Computed values

1. SrMg9In3 (space group C2/m): r2SCAN heat of formation -0.15 eV per atom
2. CaPt<sub>2</sub>In<sub>5</sub> (space group Immm): r2SCAN heat of formation -0.58 eV per atom
3. Cs3OsF7 (space group P4/mbm): r2SCAN heat of formation -2.60 eV per atom
4. PbMnNpO<sub>5</sub> (space group P-1): r2SCAN+U heat of formation -2.33 eV per atom